DFT results

| Compound | Symmetry | Case | Functional | Remark | Result | experimental value |
|---|---|---|---|---|---|---|
| Ge5Si11 | Cm | (112) surface, ending in Ge3Si5 over Ge2Si6, from the bulk band edges | r2SCAN meta-GGA | - | conduction band minimum below the vacuum level 4.2 eV | - |
| GeAsTe3 | P-31m | neutral arsenic-site vacancy (VAs), at the As-rich extreme | r2SCAN+rVV10 | - | defect formation enthalpy ΔH_f 1.1 eV | - |
| monoclinic ZrO2 | P21/c | scandium–vacancy complex (ScZr–VO) | HSE06 hybrid DFT | - | association energy for E_F = E_v + E_g/2 (> 0 is attractive) 0.78 eV; association energy for n-type limit, E_F = E_c (> 0 is attractive) -0.24 eV; association energy for neutral pair from neutral constituents (> 0 is attractive) 3.88 eV | - |
| ScxTi1−xTe (x = 0.5) | P63/mmc | disordered solid solution | r2SCAN+rVV10 | - | formation energy from the elements -1.1 eV per atom | - |
| Ruddlesden-Popper Sr2TiO4 | I4/mmm | native oxygen interstitial (O_i) | r2SCAN with HSE06 band edges | - | no. of unpaired e⁻ (charge +1) 1; no. of unpaired e⁻ (charge 0) 0.00; no. of unpaired e⁻ (charge -2) 0.00 | - |
| AgCuAl2S4 | I-42m | substitutional fluorine on the sulfur site (FS) | HSE06 hybrid DFT | - | (+/-) CTL above the VBM 1.50 eV; (+/-) CTL below the CBM 1.07 eV | - |
| Sm9Ga4 | I4/m | (100) facet, outermost layer a half layer of Sm, subsurface Sm and SmGa | r2SCAN meta-GGA | - | shift of the outer Sm atoms toward the vacuum, relative to the slab midplane -0.28 Å | - |
| Cu2CdSi0.875Ge0.125S4 | Pmn21 | disordered solid solution | r2SCAN meta-GGA | - | mean atomic volume 19 A^3/atom | - |
| AgCuGa2Te2Se2 | C2 | N on Te's site | DD-RSH-CAM | - | (0/-) CTL above the VBM 0.04 eV; (0/-) CTL below the CBM 1.49 eV | - |
| ZnO | - | copper–lithium complex (CuZn–LiZn) | HSE06 hybrid DFT | Li_Zn probably holds its hole too weakly here | association energy for Cu_Zn^+ + Li_Zn^- -> (Cu_Zn–Li_Zn)^0 (> 0 is attractive) 0.57 eV; association energy for Cu_Zn^0 + Li_Zn^- -> (Cu_Zn–Li_Zn)^- (> 0 is attractive) 0.07 eV | - |
| MnV3(PO4)4 | Pm | - | r2SCAN meta-GGA | - | nearest-neighbour bond length d(P–O) 1.50 Å; nearest-neighbour bond length d(V–O) 1.91 Å; nearest-neighbour bond length d(Mn–O) 1.92 Å | - |
| B2 ScCo | - | (110) facet, outermost layer ScCo, subsurface ScCo | r2SCAN meta-GGA | - | shift of the outer Sc atoms toward the vacuum, relative to the slab midplane 0.01 Å; shift of the outer Co atoms toward the vacuum, relative to the slab midplane -0.12 Å | - |
| GaVO4 | C2/m | gallium-site vacancy (v_Ga) | r2SCAN with HSE06 band edges | further charges may be stable | no. of unpaired e⁻ (charge +3) 0.00; no. of unpaired e⁻ (charge +2) 1; no. of unpaired e⁻ (charge +1) 2; no. of unpaired e⁻ (charge -3) 0.00 | - |
| Rh2ZnGe | Fm-3m | (111) facet, outermost layer Rh, subsurface Ge and, on the other side, outermost layer Zn, subsurface Rh | r2SCAN meta-GGA | - | mean surface excess energy per unit area 1.58 J m⁻²; half the trace of the mean surface stress tensor (tensile positive) 3.0 N/m | - |
| anatase TiO2 | - | substitutional calcium on the titanium site (CaTi) | DD-RSH-CAM | - | ZPL of the conduction-band-to-defect transition (initial charge state -1) 2.67 eV; d_FC (electron capture, initial charge state -1) 1.78 eV; average phonon energy for electron capture in charge state -1 55 meV; Huang–Rhys factor (lower bound) for electron capture in the -1 charge state 32.6; classical barrier for nonradiative electron capture in the -1 charge state 0.11 eV; free-to-bound emission peak (radiative electron capture, initial q = -1) 0.89 eV | - |
| Al | - | diffusion of the Zn_Al-V_Al complex | r2SCAN meta-GGA | - | 3D migration energy barrier E_m 0.72 eV; highest saddle-point energy for solute jumps 0.46 eV; diffusion activation energy 1.44 eV; vacancy formation energy E_f 0.79 eV; binding energy of the solute-vacancy pair (positive when bound) 0.07 eV | Al (Fm-3m): activation energy of diffusion 1.34 eV (for Zn, radioisotope tracer) |
| NiMn4O8 | C2/m | (20-1) facet, outermost layer a half layer of Ni, subsurface 2 O, from the bulk band edges | r2SCAN+U | - | E_vac − E_VBM 5.4 eV | - |
| Ca2Ti3O8 | C2/m | titanium-site vacancy (VTi), 4h site at (0, 0.27, 0.5) | r2SCAN with HSE06 band edges | - | (4+/3+) CTL above the VBM 0.60 eV; (4+/3+) CTL below the CBM 3.82 eV | - |
| HgCdTe2 | Pmn21 | substitutional lithium on the cadmium site (LiCd), at the defect's most favorable μ limit | r2SCAN+rVV10 with HSE06 band edges | - | formation energy ΔE_f with the Fermi level at the center of the bandgap 0.28 eV | - |
| Ba3In2O6 | I4/mmm | indium-site vacancy (VIn) | r2SCAN with HSE06 band edges | - | no. of unpaired e⁻ (charge +1) 0.00; no. of unpaired e⁻ (charge 0) 1; no. of unpaired e⁻ (charge -1) 0.00; no. of unpaired e⁻ (charge -2) 1; no. of unpaired e⁻ (charge -3) 0.00 | - |
| Cd0.979Sr0.021S | P63mc | random alloy | r2SCAN+rVV10 | - | mixing enthalpy 6.4 meV/atom; mixing enthalpy interaction parameter 0.626 eV per shared site; D_calc 4.74 g/cc; relative volume of mixing ΔV_mix/V_Vegard 0.0 % | - |
| ScCo2CP | Cmcm | (112) facet, outermost layer Co, subsurface P | r2SCAN meta-GGA | - | electron work function 4.4 eV | - |
| monoclinic InTaO4 | - | native tantalum interstitial (Ta_i) | DD-RSH-CAM | further charges may be stable | (+/0) CTL above the VBM 5.36 eV; (+/0) CTL below the CBM 1.15 eV; (0/-) CTL above the VBM 6.26 eV; (0/-) CTL below the CBM 0.25 eV | - |
| BaSr4O5 | C2/m | (010) facet, outermost layer BaSr4O5, subsurface BaSr4O5, from the bulk band edges | r2SCAN meta-GGA | - | conduction band minimum below the vacuum level 0.3 eV | - |